Computed values

| Formula | Space group | Case | Method | Remark | Result | expt. |
|---|---|---|---|---|---|---|
| cubic Ba2AuP | Fm-3m | - | DFT-PBEsol | - | formation energy -0.87 eV/atom | - |
| Sr2IrCu | R3m | - | DFT (r2SCAN) | - | elastic stiffness coefficient c13 8.69 GPa; elastic stiffness coefficient c33 33.51 GPa; elastic stiffness coefficient c44 4.14 GPa; isotropic Poisson ratio (VRH) 0.314 | - |
| rhombohedral In3GaSe4 | R3m | +1.6% strain along the [11-20] axis, no transverse cell relaxation | DFT (LDA) | doubtful: the gap is so narrow that the bands may be crossed or inverted | theoretical bandgap 0.12 eV | - |
| tetragonal LuSb2O4Cl | P4/mmm | +2.4% biaxial strain parallel to (100) | hybrid DFT (HSE06) | - | theoretical direct gap E_g,dir 2.549 eV | - |
| HP-bismuth trioxide | - | -0.8% biaxial strain parallel to (0001) | DFT (r2SCAN) | - | unit-cell parameter a 7.741 Å; c lattice constant 6.095 Å; volumetric mass density 9.785 g/cm^3; nearest-neighbor distance averaged over all atoms 2.123 Å; d_min(O–first shell) 2.118 Å; longest O–neighbour distance in the first coordination sphere 2.421 Å | unstrained Bi2O3 (monoclinic, P21/c): density = 9.04 g/cm³ |
| tetragonal LaAgTe | P4/nmm | - | PBEsol+D3(BJ) | - | average DOS within approximately ±0.2 eV of the Fermi level 0.255 states/eV per atom | - |
| monoclinic Te3SeO12 | P2 | - | DFT (r2SCAN) | - | electron band mass 0.44 m_e | - |
| orthorhombic La2Y2O4TeSe | Amm2 | +2% biaxial strain parallel to (001) | DFT-PBEsol | without LO-TO splitting | highest phonon wavenumber at q = 0 (without LO–TO splitting) 551 1/cm | - |